Simulation summary

At the ωB97X-D3(BJ) level, gaseous Nb(iPr)F4⁻ (doublet, anion of: tetrafluoro(isopropyl)niobium) shows a widest F–Nb–F angle of 178 degrees.